First-principles data

With hybrid DFT (HSE06), we obtain for CdIn2PbAs4 [I-42m, No. 121] a ΔH_f of -0.21 eV/atom.
Calculations on YSc2InN4 [I4/mmm, No. 139] with DFT (r2SCAN) yield a ΔH_f of -1.52 eV/atom.